Calculated properties

Task: estimate the r2SCAN+rVV10 result for a (0001)-oriented surface of AsBa₂F (R3̄m, no. 166).
Answer: E_vac − E_VBM (semilocal DFT) 2.49 eV and CBM depth below vacuum (semi-local functional) 1.27 eV

Q: What does r2SCAN+rVV10 give for the (010) surface of LaHfTaW2MoS10 (P21/m)?
A: The E_vac − E_VBM (semilocal DFT) is 2.65 eV and the CBM depth below vacuum (semi-local functional) is 1.90 eV.

Q: What does r2SCAN+rVV10 give for a (001)-oriented surface of ordered W₀.₆₂₅Mo₀.₃₇₅SeS₂ (C2, no. 5) (against: water) (remark: the crystal distorts in a learned potential)?
A: The E_vac − E_VBM (semilocal DFT) is 5.38 eV and the CBM depth below vacuum (semi-local functional) is 4.04 eV.

Q: What does r2SCAN give for a (101̄2)-oriented surface of BaMgO₂ (P3₁21, no. 152) (remark: about 1.5 eV more on a face of like energy)?
A: The E_vac − E_VBM (semilocal DFT) is 3.80 eV and the CBM depth below vacuum (semi-local functional) is -0.03 eV.

Q: What does r2SCAN+rVV10 give for a (0001)-oriented surface of beta-BrHfN?
A: The E_vac − E_VBM (semilocal DFT) is 6.34 eV and the CBM depth below vacuum (semi-local functional) is 4.22 eV.

Task: estimate the r2SCAN+U+rVV10 result for the (001) surface of NiV2O6 (C2/m).
Answer: E_vac − E_VBM (semilocal DFT) 7.06 eV and CBM depth below vacuum (semi-local functional) 4.54 eV

Q: What does r2SCAN+rVV10 give for the (010) surface of Ti2Fe3Si (Immm)?
A: The E_vac − E_VBM (semilocal DFT) is 4.28 eV and the CBM depth below vacuum (semi-local functional) is 3.90 eV.

Task: estimate the r2SCAN result for a (101̄)-oriented surface of Al₂MgOs₂Ru₄Si₇ (P1̄, no. 2) (remark: about 0.9 eV more on a face of like energy).
Answer: E_vac − E_VBM (semilocal DFT) 3.35 eV and CBM depth below vacuum (semi-local functional) 3.05 eV